ZrNbFe3Rh in R3m, (10-11) surface
functional: r²SCAN
surface energy σ: 2.43 J m⁻²

orthorhombic K2Ag(HF2)I2 in C222_1, no. 20, (151) facet
functional: r2SCAN+rVV10
surface energy σ: 0.26 J m⁻²

tetragonal ordered Hf0.5Ti0.5Rh in I4/mmm, no. 139, (101) facet
functional: r²SCAN
surface energy σ: 1.82 J m⁻²

orthorhombic LaY3Hf2Ta2N10 in Amm2, no. 38, (011) facet
functional: r²SCAN
surface energy σ: 1.65 J m⁻²

orthorhombic CaAg5Al7 in Imm2, no. 44, (011) facet
functional: r²SCAN
surface energy σ: 1.07 J m⁻²

tetragonal Sc2ZrTaOs4 in P4/mmm, no. 123, (312) facet
functional: r²SCAN
surface energy σ: 2.95 J m⁻²

monoclinic Mg3Zn5Hf4O16 in P2, no. 3, (001) facet
functional: r²SCAN
surface energy σ: 1.28 J m⁻²

trigonal LiRu3 in P-3m1, no. 164, (0001) facet
functional: r²SCAN
surface energy σ: 0.68 J m⁻²

hexagonal Rb2Si4O9 in P6_3/m, no. 176, (10-11) facet
functional: r²SCAN
remark: perhaps lowered by a distortion
surface energy σ: 1.29 J m⁻²

Al3AsS3 in Cmc21, (100) surface
functional: r²SCAN
surface energy σ: 0.64 J m⁻²

tetragonal SrPbMo2O8 in I-4, no. 82, (001) facet
functional: r2SCAN+rVV10
surface energy σ: 0.58 J m⁻²

cubic ZrCu4Cd in F-43m, no. 216, (331) facet
functional: r²SCAN
surface energy σ: 1.89 J m⁻²